Simulation summary

compound & case & functional & remark & G(product complex) − G(separated reactants) at 25 °C [kJ mol⁻¹] \\
\hline
the aqueous cleavage of the Si-O bond of Si(OH)2F-OSiH3 (a cluster model of SiO2) by HF with H3PO4 & 3 further explicit waters, etchant at 1 mol/L, its parts already together, associative path & ωB97M-V/C-PCM//B3LYP-D4 & this method missed its lab check & 25.4 \\
the aqueous cleavage of the Si-Si bond of SiF3-SiH3 (a cluster model of silicon) by F⁻ with NH4⁺ & 3 further explicit waters, etchant at 1 mol/L, its parts already together, associative path & PBE0-D3(BJ)/SMD//B3LYP-D4 & this method missed its lab check & -107.1 \\
H₃O⁺-promoted hydrolysis of the Si–N bond of the Si3N4 model cluster Si(OH)₃-NHSi(NH₂)₃ in water & 3 added explicit waters, c(etchant) = 1 mol/L, along the associative path & LC-ωPBE-D3(BJ)/SMD//B3LYP-D4 & this method missed its lab check & -51.9 \\
attack of H₂O₂ on the oxidized tantalum nitride surface model TaO(OH)₂-NHTaO(OH)₂ in water that cleaves Ta–N and leaves O–O intact & microsolvated by 3 extra waters, 1 mol/L etchant, metal binds the entering ligand first & PBE0-D3(BJ)/SMD//B3LYP-D4 & this method missed its lab check; includes the metal's uptake of water; the metal may hold too few waters; forms with a further bridge, which can be much lower, were left out & -172.0 \\
the aqueous cleavage of the Zr-O bond of Zr(OH)3-OZr(OH)3 (a cluster model of ZrO2) by HF2⁻ & 3 further explicit waters, etchant at 1 mol/L, a path on which the metal first binds the new group & r2SCAN-D4/SMD//B3LYP-D4 & this method missed its lab check; includes the metal's uptake of water; the metal may hold too few waters; forms with a further bridge, which can be much lower, were left out & -132.8 \\
Si–O bond cleavage in SiF₃-OSiH₃ (a cluster model of SiO₂) by F⁻ in aqueous solution & 4 added explicit waters, c(etchant) = 1 mol/L, along the associative path & PBE0-D3(BJ)/SMD//B3LYP-D4 & this method missed its lab check & -22.5 \\
aqueous Si–N bond breaking in SiH(OH)₂–NHSiH₃ (model cluster for silicon nitride) by the HO₂⁻ ion without breaking its O–O bond & 3 added explicit waters, c(etchant) = 1 mol/L, along the associative path & LC-ωPBE-D3(BJ)/SMD//B3LYP-D4 & this method missed its lab check & -22.6 \\
the aqueous cleavage of the P-O bond of PO(OH)2-OPO(OH)2 (a cluster model of phosphosilicate glass) by HF & 3 further explicit waters, etchant at 1 mol/L, associative path & ωB97M-V/C-PCM//B3LYP-D4 & this method missed its lab check & -46.6 \\
Al–O bond cleavage in Al(OH)F(H₂O)-OAl(OH)₂(H₂O) (a cluster model of Al₂O₃) by HF₂⁻ in aqueous solution & microsolvated by 3 extra waters, 1 mol/L etchant, metal binds the entering ligand first & PBE0-D3(BJ)/SMD//B3LYP-D4 & this method missed its lab check; includes the metal's uptake of water; the metal may hold too few waters; forms with a further bridge, which can be much lower, were left out & -66.0 \\